DFT results

We ran r2SCAN+U on CaV2O4 (P21/c) and found that its bulk modulus is 183 GPa.
We ran r2SCAN+rVV10 on rock-salt CaTe (Fm-3m) and found that its calculated least direct gap is 3.01 eV.
When GeOHBr (P-1) is calculated with an optimally tuned hybrid (PBE-based, with a spin-orbit correction), the calculated excess of the least direct gap over the band gap, by the optimally tuned hybrid is 0.09 eV.
When Bi2SnPd6 (Pnma) is calculated with r2SCAN+rVV10, the volume is 17.8 Å³ per atom.
We ran r2SCAN+rVV10 on the (001) face of In2HgTe2 (P21/m) and found that its work function is 4.45 eV.
We ran r2SCAN+rVV10 on the (0001) face of SnIn2ZnO6 (R3) (remark: may be polar) and found that its surface energy is 1.38 J/m².
When Bi2CeO4Se (P4/mmm) is calculated with r2SCAN+rVV10, the shear modulus is 34 GPa and the Young's modulus is 92 GPa.
We ran r2SCAN+rVV10 on the (103) face of Bi2SnGa2 (I4/mmm) (remark: perhaps lowered by a distortion) and found that its surface energy is 0.45 J/m².
We ran r2SCAN on breyite (CaSiO3) (P-1) and found that its net moment is 0.00 μB per atom.
When MgNiP4O12 (C2/c) is calculated with r2SCAN+U, the Debye mean of the sound speeds is 4.22 km/s, the highest sound speed in any direction is 7.47 km/s, the lowest sound speed in any direction is 3.24 km/s, the acoustic impedance of a polycrystal is 20.5 MRayl and the least lattice thermal conductivity at 300 K by Cahill's model is 1.26 W/(m K).
We ran Boltzmann equation in r2SCAN+U on Mn2PbO6 (P-31m) and found that its share of the lattice thermal conductivity that is tunnelling between modes at 300 K by the Boltzmann equation in r2SCAN+U is 1.00 % and its mean width of the phonons, as a share of their frequency, in r2SCAN+U at 300 K is 0.8 %.
We ran r2SCAN, with independent particles on Sc5GeS4 (I4/m) and found that its film's extinction coefficient k at 365 nm is 1.53 and its film's refractive index n at 365 nm is 2.09.
We ran r2SCAN on the (11-20) surface of Y9Al5S21 (R3) and found that its surface energy is 0.73 J/m².
When Li4Sr3Si2N6 (C2/m) is calculated with r2SCAN, the volume is 12.2 Å³ per atom.
When SiSeS (P21/c) is calculated with optB86b-vdW, the energy of formation is -0.53 eV per atom.
We ran r2SCAN on PtZnMgO4 (P4122) and found that its electronic permittivity by r2SCAN is 4.97.